Computed values

Compound  Symmetry  Method  Result
CaAuZn3  I4mm  r2SCAN meta-GGA  C11 77.2 GPa; C12 60.3 GPa; C13 66.2 GPa; C33 109 GPa; C44 25.8 GPa; C66 25.2 GPa
orthorhombic PuSi  Pnma  r2SCAN meta-GGA  C44 54.5 GPa; C55 48.2 GPa; C66 81.1 GPa